DFT results

| compound | space group | case | method | remark | result |
|---|---|---|---|---|---|
| Hf3TiN4 | Pm-3m | - | DFT-PBEsol | - | calculated bandgap 0.00 eV |
| WMo | Cmme | +1% biaxial strain in the (100) plane | DFT-r2SCAN | - | calculated bandgap 0.00 eV |
| Ir3Co | Cmmm | +1.5% biaxial strain in the (001) plane | DFT-PBEsol | - | longest Co–neighbour distance in the first coordination sphere 2.694 angstrom; out-of-plane strain ε⊥ for the (001) orientation -0.766 % |
| Mg6ZnS7 | R-3m | -0.75% [0001] uniaxial strain | DFT-PBE | - | cell volume per atom 17.6 Å3/atom |
| Al4P3As | Cm | under biaxial strain of +3.6% in the (001) plane | DFT-PBE | - | length of lattice vector a 13.51 angstrom; b-axis lattice constant 4.073 angstrom; unit-cell parameter c 6.664 angstrom; calculated density 2.553 g/cm3; ⟨dNN⟩ 2.419 angstrom; minimum first-shell coordination distance d_min of P 2.393 angstrom |
| ZrTi2Nb2N5 | R3m | -1.2% [0001] uniaxial strain | DFT-r2SCAN | - | cell volume per atom 10.5 Å3/atom |
| Ag5Pb2O6 | P-31m | -1.5% biaxial (11-20) strain at constant perpendicular cell length | PET-OMat-S (machine-learned potential) | - | E(ε) − E(0) 4.941 meV atom⁻¹; average of the two in-plane principal stresses (tension taken as positive) -3.434 GPa |
| γ-Ge3N4 | - | - | WC | doubtful: it includes the strain energy of another functional's geometry | ΔE relative to P63/m 55.21 meV atom⁻¹ |